AlO₈ScTa₂ (space group #3) / GGA-PBEsol / shortest Al–neighbor distance in the first coordination shell 1.912 Å / distance from aluminum to the furthest atom in its first coordination sphere 1.988 Å
Pb3SnRu2O9 (space group P4/mmm), +1.5% biaxial strain in the (110) plane / GGA-PBEsol / maximum spin magnetic moment on a single atom 1.247 μ_B / strain energy per atom 4.781 meV per atom / average in-plane normal stress (+ tensile, − compressive) 4.008 GPa
zinc-blende GaSb (space group #216) / r2SCAN meta-GGA / calculated electronic band gap 0.38 eV [experiment: band gap = 0.7 eV (ZnS type, 298 K)]
GaN₂Y (space group #156) / HSEsol / calculated electronic band gap 1.89 eV
NiPd (space group #187) / revPBE / density of states within about 0.2 eV of the Fermi energy 1.929 states/eV per atom / spin polarization near the Fermi level -83.13 % / maximum spin magnetic moment on a single atom 0.850 μ_B
ordered Zr₀.₅Ti₀.₅N (space group #187), +0.75% isotropic strain within the (0001) plane / r2SCAN meta-GGA / atomic volume 11.0 Å3/atom
elpasolite Cs2LiLaCl6 (space group Fm-3m) / r2SCAN meta-GGA / a-axis length 10.73 Å / density 3.360 g cm⁻³ / ⟨dNN⟩ 2.850 Å [experiment: a = 10.724 Å (elpasolite (cubic K2NaAlF6 type), powder X-ray diffraction); Cs2LiLaCl6 (elpasolite, Fm-3m): density = 3.3 g/cm³ (single crystal, Ce-doped)]
MoN₄Nb₂Zr (space group #164), -1% isotropic strain within the (112̄0) plane / PET-OMAD-S (machine-learned potential) / strain energy per atom 3.739 meV per atom / average in-plane normal stress (+ tensile, − compressive) -5.746 GPa
AlAs₂Ga₂P (space group #8) / GGA-PBEsol / atomic volume 21.9 Å3/atom
Pt2Si (space group I4/mmm) / vdW-DF (remark: doubtful: the differences between the cells may be largely numerical noise or rounding) / lowest zone-center optical phonon frequency (negative if imaginary) 124.4 cm⁻¹
MgZn3O4 (space group Cm), +1% uniaxial strain along [001] / GGA-PBEsol / mh* (harmonic average over directions) 0.609 m0 / strain energy per atom 0.388 meV per atom / uniaxial stress (+ tensile, − compressive) 1.157 GPa
alpha-PbO2-type O₂Ti, +0.8% [001] uniaxial strain / GFN1-xTB (tight binding) (remark: without LO-TO splitting) / maximum zone-center phonon frequency (no LO-TO splitting) 704 cm⁻¹ [experiment: unstrained O2Ti (rutile, P42/mnm): highest zone-centre phonon = 826 cm⁻¹ (single crystal, B2g mode)]
S₄Se₂V₃ (space group #164) / PBE+D3(BJ) / a-axis length 3.201 Å / lattice constant c 17.25 Å / density 4.763 g cm⁻³ / ⟨dNN⟩ 2.368 Å / shortest V–neighbor distance in the first coordination shell 2.328 Å / distance from vanadium to the furthest atom in its first coordination sphere 2.476 Å
O₈P₂Te (space group #58), +3% isotropic strain within the (001) plane / PET-OMAD-S (machine-learned potential) / strain energy per atom 4.551 meV per atom / average in-plane normal stress (+ tensile, − compressive) 1.655 GPa
WMo5Cr2N8 (space group Cm) / GGA-PBE (remark: doubtful: it includes the strain energy of another functional's geometry) / formation enthalpy -0.38 eV per atom
ordered Ge₀.₁₂₅Si₀.₈₇₅ (space group #160) / GGA-PBEsol / mh* (harmonic average over directions) 0.201 m0
ordered Sc₀.₇₅In₀.₂₅N (space group #12), ordering with C2/m symmetry, 46% of pairs unlike / r2SCAN meta-GGA / calculated electronic band gap 1.51 eV
Li₅O₅Sb (space group #12), +1.5% [001] uniaxial strain / GGA-PBEsol / strain energy per atom 1.125 meV per atom / uniaxial stress (+ tensile, − compressive) 2.791 GPa
ordered Ba₀.₅Sr₀.₅VO₃ (space group #187), ISPIN = 1 / GGA-PBEsol (remark: doubtful: the cell may not be fully relaxed) / a-axis length 5.664 Å / lattice constant c 4.624 Å / density 5.466 g cm⁻³ / ⟨dNN⟩ 2.107 Å
PbS₂Sn (space group #123) / MACE-MPA-0 (machine-learned potential) / E − E(R3̄m ordering) 0.843 meV per atom
CdO₂Sn (space group #99) / r2SCAN+rVV10 / mh* (harmonic average over directions) 0.768 m0
SiSn (space group I-4m2) / DFT-LDA / atomic volume 20.6 Å3/atom
ordered In₀.₅Al₀.₅Sb (space group #115), uniaxially strained by +1% along [100], zero transverse strain / GGA-PBEsol / mh* (harmonic average over directions) 0.070 m0 / strain energy per atom 0.835 meV per atom / uniaxial stress (+ tensile, − compressive) 0.844 GPa
KZnLuH6 (space group P3m1) / r2SCAN meta-GGA (remark: doubtful: it relaxed to a cell whose proportions differ from the given one's by over 8%) / calculated min. direct gap 1.861 eV